DFT results

Within a test of r²SCAN+U's magnetic order (no splitting calculated), BaMoO3 (space group P21/m) is found to have an average altermagnetic spin splitting (HSE06) of 0.000 eV.
Within TASK, RaBaPbO4 (space group P4/mmm) is found to have a calculated energy difference ΔEg between the smallest direct and fundamental band gaps in TASK of 0.50 eV.
Within r²SCAN+rVV10, TlC8F (space group P3) (spin-paired calculation) is found to have a rigidity modulus of 71.6 GPa and a Young's modulus of 174 GPa.
Within PBE, layered LiRhO2 (space group R-3m) is found to have a formation energy from the elements of -1.2 eV atom⁻¹.